Calculated properties

Experimentally, unstrained BaSi2 (cubic SrSi2 type, P4332) has a = 6.715 Å (metastable phase). Experimentally, unstrained BaSi2 (orthorhombic BaSi2 type, Pnma) has a density of 3.54 g/cm³. We ran HSE06 on SrSi2-type BaSi2 ((111)-plane biaxial strain: +1%) and found that its lattice constant a is 6.753 Å, its density is 4.174 g/cm³, its mean distance to the nearest neighbour is 2.764 Å, its shortest distance from Si to its first shell of neighbours is 2.447 Å, its longest distance from Si to its first shell of neighbours is 2.467 Å and its strain normal to the (111) plane is -0.389 %.